Calculated properties

| formula | space group | theory | remark | result |
|---|---|---|---|---|
| Rb₃YCl₆ | R-3 | SevenNet-0 (machine-learned potential) | - | c11 19.26 GPa; c12 14.12 GPa; c13 8.58 GPa; c33 26.78 GPa; c44 -8.87 GPa |
| Rb₂AgIrCl₆ | P-3m1 | PET-OMat-S (machine-learned potential) | - | c11 16.72 GPa; c12 5.14 GPa; c13 -2.30 GPa; c33 7.57 GPa; c44 -2.26 GPa |
| VCo₃Se₄ | P-43m | hybrid DFT (HSE06) | - | c11 83.42 GPa; c12 26.36 GPa; c44 -11.59 GPa |
| PbMnF₆ | R-3 | MACE-MPA-0 (machine-learned potential) | - | c11 28.49 GPa; c12 3.04 GPa; c13 10.70 GPa; c33 42.97 GPa; c44 12.94 GPa |
| SrCu₂Te₂ | I4/mmm | DFT (PBEsol) | doubtful: the cell is unstable against strain in DFT | c11 106.2 GPa; c12 17.10 GPa; c13 37.76 GPa; c33 99.95 GPa; c44 -14.20 GPa |
| MgPd3Ag2 | P-3m1 | EAM (force field) | - | c11 190.9 GPa; c12 96.32 GPa; c13 69.24 GPa; c33 205.0 GPa; c44 19.18 GPa |
| SnO₂ | P3₂21 | DFT (PBEsol) | - | c11 12.85 GPa; c12 13.37 GPa; c13 7.37 GPa; c33 40.50 GPa; c44 0.32 GPa |
| CdCN₂ | R-3m | DFT (PBEsol) | doubtful: it relaxed to a cell whose proportions differ from the given one's by over 8% | c11 119.4 GPa; c12 61.50 GPa; c13 81.27 GPa; c33 264.3 GPa; c44 11.79 GPa |